Calculated properties

r²SCAN gives Sc4NiCu3 (110) (P4/mmm) (11.2 Å thin film) a surface energy of 1.4 J/m².
HSE06 predicts that Sb substituting for Si in SrNiSi2 (R-3m) (1 in 16) has a density of states within about 0.4 eV of the Fermi level of 0.235 states/eV per atom.
PBEsol+DMFT gives Ti2Mn3PdCd2 (Fmmm) a calculated band gap of 0.0 eV.
HISS predicts that Cs2AgVS4 (010) (Fddd) (7.0 Å thin film) has an ionization potential of 5.2 eV.
PBEsol gives a (110) film of Nb8Pt (approximately 14 Å thick, with Mo on the outermost Nb sites) a density of states within about 0.2 eV of the Fermi level of 1.002 states/eV per atom.
HSE06 gives the (001) surface of EuVO4 (I41/a) (11.3 Å film) a net magnetic moment of 1.0 μB per atom.
HSE03 predicts that CoNi2Au3Sn6 (100) (C2/m) (19.0 Å thin film) (remark: doubtful: it includes the strain energy of another functional's geometry) has a surface energy of 1.2 J/m².
BEEF-vdW predicts that Ca2MgAg3 (10-10) (P-3m1) (4.3 Å thin film) has a calculated band gap of 0.0 eV.
r²SCAN predicts that Hf2AuSi2 (P4/mbm) has a density of states within about 0.4 eV of the Fermi level of 0.370 states/eV per atom.
r²SCAN predicts that neutral Te_Y (5-fold site) in Y8CTe3S3 (R-3m) (calculated in a cell of 30 atoms) has a density of states within about 0.4 eV of the Fermi level of 0.404 states/eV per atom.
HSE12s predicts that Ag substituting for Hf in Hf2Si (I4/mcm) (1 in 16) has a density of states within about 0.4 eV of the Fermi level of 0.451 states/eV per atom.
r²SCAN gives neutral V_Sb in In3Al3As4Sb2 (C222) (calculated in a cell of 24 atoms) a calculated widest gap near the Fermi level of 0.228 eV and a calculated gap between filled and empty levels of 0.000 eV.